Lu4InGaN2 in P-6m2 was studied in MS0, where its cell volume per atom equals 18.4 Å3/atom.